DFT results

We ran r²SCAN on an O vacancy near the interface of SiO₂ on the (0001) and (000-1) faces of 4H-SiC (3.1 Å into the amorphous SiO2 from interface 1, the Si face, (0001), of 4H-SiC against SiO2, total charge 0, reaction: Si-Si + NH3 → Si-NH2 + H-Si) (remark: one path at one site in one model; the bonds that change differ from those named; an end point may not be fully relaxed; the products have a lower arrangement; not checked against measurements) and found that its FS energy referenced to the separated reactants, neutral site and gas-phase NH₃ is -0.24 eV.